Simulation summary

At the r2SCAN level, interstitial carbon at the asymmetric Σ27 grain boundary (1 -4 1)/(-11 -4 5) in body-centred cubic molybdenum (35.4° misorientation) (67 sites prescreened with a machine-learned potential, this one at rank 36 from the most stable, 0.79 solute atoms per square nanometre) shows a shortest C-Mo distance of 1.99 Å, a Bader charge of the C solute of -1.55 e and a Voronoi volume of the C solute of 9.6 Å³.